First-principles data

Within scalar-relativistic r2SCAN, a pair of neutral Be and Sb atoms in vacuum (positive sign corresponds to δ+ on Sb, lowest electronic state obtained) is found to have a dipole at 0.125 Å internuclear separation of 2.79 D, a dipole at 0.15 Å internuclear separation of -0.55 D, a dipole at 0.2 Å internuclear separation of 0.04 D, a dipole at 0.25 Å internuclear separation of 0.13 D, a dipole at 0.3 Å internuclear separation of -0.03 D and a dipole at 0.35 Å internuclear separation of -0.38 D.

Within PBE0-D3(BJ), gaseous SiCl4(CO) is found to have a molecular dipole of 0.19 D, an orbital energy of the HOMO of -9.51 eV, a theoretical energy difference between the LUMO and the HOMO of 8.66 eV, a zero-point vibrational correction of 33.8 kJ mol⁻¹, a standard entropy S° at 298 K of 447 J/(mol K) and a harmonic frequency of the strongest IR band of 618 1/cm.

Within scalar-relativistic r2SCAN, a pair of neutral Zr and Sb atoms in vacuum (positive sign corresponds to δ+ on Sb, lowest electronic state obtained) is found to have a dipole at 2.4 Å internuclear separation of -5.13 D.

gaseous Zn(vinyl)2 (name: divinylzinc) was studied in ωB97M-V without VV10//ωB97X-D3(BJ), where its μ_tot equals 0.12 D.

Within ωB97M-V without VV10//ωB97X-D3(BJ), gaseous In(OH)3 (name: trihydroxoindium) is found to have a μ_tot of 0.01 D.

Within scalar-relativistic r2SCAN, a pair of neutral Sc and Hg atoms in vacuum (positive sign corresponds to δ+ on Hg, lowest electronic state obtained) is found to have a dipole at 1.3 Å internuclear separation of -5.46 D, a dipole at 1.4 Å internuclear separation of -5.95 D, a dipole at 1.5 Å internuclear separation of -6.34 D, a dipole at 1.6 Å internuclear separation of -2.73 D, a dipole at 1.8 Å internuclear separation of -2.24 D and a dipole at 2 Å internuclear separation of -1.78 D.

gaseous TaCl4(iPr-amd) (iPr-amd: N,N'-diisopropylacetamidinato) was studied in PBE0-D3(BJ), where its molecular dipole equals 6.63 D, its orbital energy of the HOMO equals -7.04 eV, its theoretical energy difference between the LUMO and the HOMO equals 4.19 eV, its zero-point vibrational correction equals 657.8 kJ mol⁻¹, its standard entropy S° at 298 K equals 626 J/(mol K) and its harmonic frequency of the strongest IR band equals 1541 1/cm.

Within scalar-relativistic r2SCAN, a pair of neutral Fe and W atoms in vacuum (positive sign corresponds to δ+ on W, lowest electronic state obtained) is found to have a dipole at 0.7 Å internuclear separation of 0.59 D, a dipole at 0.8 Å internuclear separation of 0.50 D, a dipole at 0.9 Å internuclear separation of 0.64 D, a dipole at 1 Å internuclear separation of 0.74 D, a dipole at 1.1 Å internuclear separation of 0.22 D and a dipole at 1.2 Å internuclear separation of 0.14 D.

Within scalar-relativistic r2SCAN, a pair of neutral Ti and Cd atoms in vacuum (positive sign corresponds to δ+ on Cd, lowest electronic state obtained) is found to have a dipole at 0.7 Å internuclear separation of -2.99 D, a dipole at 0.8 Å internuclear separation of -2.81 D, a dipole at 0.9 Å internuclear separation of -3.19 D, a dipole at 1 Å internuclear separation of -3.82 D, a dipole at 1.1 Å internuclear separation of -4.46 D and a dipole at 1.2 Å internuclear separation of -5.07 D.

an isolated pair of neutral Ne and Ba atoms (lowest electronic state found, positive if the Ba end is positive) was studied in scalar-relativistic r2SCAN, where its dipole at 0.6 Å internuclear separation equals 3.97 D, its dipole at 0.7 Å internuclear separation equals 4.79 D, its dipole at 0.8 Å internuclear separation equals 4.33 D, its dipole at 0.9 Å internuclear separation equals 3.41 D, its dipole at 1 Å internuclear separation equals 2.38 D and its dipole at 1.1 Å internuclear separation equals 1.46 D.

gaseous [Mg(OH)2]2 was studied in PBE0-D3(BJ), where its molecular dipole equals 0.01 D, its orbital energy of the HOMO equals -7.47 eV, its theoretical energy difference between the LUMO and the HOMO equals 6.32 eV, its zero-point vibrational correction equals 141.9 kJ mol⁻¹, its standard entropy S° at 298 K equals 403 J/(mol K) and its harmonic frequency of the strongest IR band equals 779 1/cm.

gaseous Hf(C5H4tBu)2Cl2 (from the crystal with space group P21, 2 formula units per primitive cell, hypothetical packing copied from the Ti analogue) was studied in rev-vdW-DF2, where its total dipole moment μ_tot equals 4.22 D, its mean distance between bonded hafnium and chlorine atoms equals 2.402 Å and its mean distance between bonded hafnium and carbon atoms equals 2.520 Å.

gaseous RhH(MeCp)(OH) was studied in ωB97X-D3(BJ), where its μ_tot equals 3.79 D.

gaseous Ru(OAc) (name: (acetato)ruthenium) was studied in ωB97M-V without VV10//ωB97X-D3(BJ), where its μ_tot equals 2.25 D.

Within scalar-relativistic r2SCAN, a pair of neutral N and V atoms in vacuum (positive sign corresponds to δ+ on V, lowest electronic state obtained) is found to have a dipole at 0.35 Å internuclear separation of 0.66 D, a dipole at 0.4 Å internuclear separation of -0.29 D, a dipole at 0.45 Å internuclear separation of -1.56 D, a dipole at 0.5 Å internuclear separation of -2.20 D, a dipole at 0.6 Å internuclear separation of -2.95 D and a dipole at 0.7 Å internuclear separation of -3.18 D.

Within PBE0-D3(BJ), gaseous Si(OMe)3(OEt) is found to have a molecular dipole of 0.21 D, an orbital energy of the HOMO of -8.05 eV, a theoretical energy difference between the LUMO and the HOMO of 7.92 eV, a zero-point vibrational correction of 526.6 kJ mol⁻¹, a standard entropy S° at 298 K of 508 J/(mol K) and a harmonic frequency of the strongest IR band of 1153 1/cm.

gaseous SiF3(SH) was studied in PBE0-D3(BJ), where its molecular dipole equals 1.58 D, its orbital energy of the HOMO equals -8.58 eV, its theoretical energy difference between the LUMO and the HOMO equals 7.91 eV, its zero-point vibrational correction equals 50.2 kJ mol⁻¹, its standard entropy S° at 298 K equals 331 J/(mol K) and its harmonic frequency of the strongest IR band equals 867 1/cm.

Within scalar-relativistic r2SCAN, an isolated pair of neutral Cl and Ti atoms (lowest electronic state found, positive if the Ti end is positive) is found to have a dipole at 1.1 Å internuclear separation of -0.11 D, a dipole at 1.2 Å internuclear separation of 0.16 D, a dipole at 1.3 Å internuclear separation of 0.81 D, a dipole at 1.4 Å internuclear separation of 0.95 D, a dipole at 1.5 Å internuclear separation of 0.90 D and a dipole at 1.6 Å internuclear separation of 0.84 D.

a pair of neutral Si and Bi atoms in vacuum (positive sign corresponds to δ+ on Bi, lowest electronic state obtained) was studied in scalar-relativistic r2SCAN, where its dipole at 1.2 Å internuclear separation equals 0.79 D, its dipole at 1.3 Å internuclear separation equals 0.55 D, its dipole at 1.4 Å internuclear separation equals 0.39 D, its dipole at 1.5 Å internuclear separation equals 0.31 D, its dipole at 1.6 Å internuclear separation equals 0.25 D and its dipole at 1.8 Å internuclear separation equals 0.22 D.

gaseous Ru(EtCp)Me(CO) (name: carbonyl(ethylcyclopentadienyl)(methyl)ruthenium) was studied in ωB97M-V without VV10//ωB97X-D3(BJ), where its μ_tot equals 2.70 D.

Within scalar-relativistic r2SCAN, a pair of neutral F and Ni atoms in vacuum (positive sign corresponds to δ+ on Ni, lowest electronic state obtained) is found to have a dipole at 1.5 Å internuclear separation of 2.83 D.

Within scalar-relativistic r2SCAN, a pair of neutral B and Tl atoms in vacuum (positive sign corresponds to δ+ on Tl, lowest electronic state obtained) is found to have a dipole at 0.5 Å internuclear separation of 0.00 D, a dipole at 0.6 Å internuclear separation of -2.73 D, a dipole at 0.7 Å internuclear separation of -1.30 D, a dipole at 0.8 Å internuclear separation of -0.62 D, a dipole at 0.9 Å internuclear separation of -0.06 D and a dipole at 1 Å internuclear separation of 0.45 D.

gaseous WFCl4 (name: tetrachlorofluorotungsten) was studied in ωB97M-V without VV10//ωB97X-D3(BJ), where its μ_tot equals 0.50 D.

Within ωB97M-V without VV10//ωB97X-D3(BJ), gaseous BF3(SMe2) (name: (dimethyl sulfide)trifluoroboron) is found to have a μ_tot of 5.22 D.